First-principles data

orthorhombic GeAsSe (space group Pnna) (+0.75% uniaxial strain along [010]) was studied in HSE06+D3(BJ), where its calculated smallest valence-to-conduction band gap at the same k-point equals 2.478 eV.
Within vdW-DF-cx, vacancy-ordered double perovskite rubidium hexachlorotitanate (space group Fm3̄m) is found to have a calculated smallest valence-to-conduction band gap at the same k-point of 2.107 eV.
orthorhombic Ga₃NP₂ (space group C222) (on the lattice of Al3NP2) was studied in HSE06, where its calculated smallest valence-to-conduction band gap at the same k-point equals 0.974 eV.
Within r²SCAN, cubic ZrAuIn (space group F4̄3m) (on the lattice of TiAuIn) is found to have a calculated smallest valence-to-conduction band gap at the same k-point of 0.791 eV.
Be2HgZnS4 (space group Cm) (on the lattice of Be2HgZnSe4) was studied in DD-RSH-CAM, where its calculated smallest valence-to-conduction band gap at the same k-point equals 2.824 eV.
Within PBE0+SOC, orthorhombic Rb₂PdS₂ (space group Immm) (+1% uniaxial strain along [100], other dimensions held) is found to have a calculated smallest valence-to-conduction band gap at the same k-point of 3.509 eV.
Within HSE06, monoclinic Ag₂Al₂Se₃Te (space group C2) (-1% biaxial strain in the (001) plane) is found to have a calculated smallest valence-to-conduction band gap at the same k-point of 2.218 eV.
trigonal Al₆As₅Sb (space group P3m1) (+3% biaxial strain in the (0001) plane) was studied in PBE0-1/3, where its calculated smallest valence-to-conduction band gap at the same k-point equals 2.555 eV.
As measured, Ba2LaBiO6 (C2/m) has an optical gap of 1.77 eV (monoclinic double perovskite, powder, diffuse reflectance). Within LDA, monoclinic Ba₂LaBiO₆ (space group C2/m) is found to have a calculated smallest valence-to-conduction band gap at the same k-point of 2.251 eV.
Within GW (G0W0@HSE06), triclinic BaBO₃ (space group P1) is found to have a calculated smallest valence-to-conduction band gap at the same k-point of 6.868 eV.
Within PBEsol, CaAg2SiS4 (space group I-42m) is found to have a calculated smallest valence-to-conduction band gap at the same k-point of 2.002 eV.
CdCN2 (space group I-42d) (+0.75% biaxial strain in the (100) plane) was studied in HISS, where its calculated smallest valence-to-conduction band gap at the same k-point equals 4.813 eV, its elastic strain energy equals 0.422 meV atom⁻¹ and its avg. in-plane stress (+ = tension) equals 0.554 GPa.
tetragonal AgHg₂InSe₄ (space group I4̄2m) (-2% biaxial strain in the (001) plane) was studied in HSE06, where its calculated smallest valence-to-conduction band gap at the same k-point equals 0.401 eV, its elastic strain energy equals 3.806 meV atom⁻¹ and its avg. in-plane stress (+ = tension) equals -1.052 GPa.
Measurements on LiInS2 (Pna21) find a band gap of 3.59 eV (298 K). trigonal lithium thioindate (LiInS₂) (space group P3̄m1) was studied in HSE06, where its calculated smallest valence-to-conduction band gap at the same k-point equals 3.463 eV.
tetragonal GaAl₄P₅ (space group I4̄) (+0.5% biaxial strain in the (110) plane) was studied in r2SCAN+D3(BJ), where its calculated smallest valence-to-conduction band gap at the same k-point equals 2.349 eV.
Within evGW0@r2SCAN, Na4CuI5 (space group Immm) is found to have a calculated smallest valence-to-conduction band gap at the same k-point of 3.556 eV.